r²SCAN-D4//ωB97X-D3(BJ) predicts that the gas-phase dissociative ionization e⁻ + Mo(MeCp)(CO)(NO) → Mo(MeCp)(NO)⁺ + CO + 2 e⁻ (remark: not checked against measurements; the double hybrid and the other functionals disagree) has an E$_{th}$ (thermochemical, 0 K) of 8.60 eV.
B2GP-PLYP-D3(BJ)//ωB97X-D3(BJ) predicts that NBr$_{2}$⁺ formation from gas-phase NBr$_{3}$ (e⁻ + NBr$_{3}$ → NBr$_{2}$⁺ + Br + 2e⁻) (remark: not checked against measurements) has an E$_{th}$ (thermochemical, 0 K) of 10.65 eV.